PBEsol at r2SCAN's lattice predicts that an interstitial hydrogen atom paired with a lanthanum-on-zirconium substitution in zircon (ZrSiO4) (charge 0, C1 symmetry) has a H–O bond length at the defect (96-site supercell, single k-point) of 1.027 Å and a hydrogen–oxygen contact distance to the closest acceptor in front of the defect's H (supercell of 96 sites, single-k-point sampling) of 1.7 Å.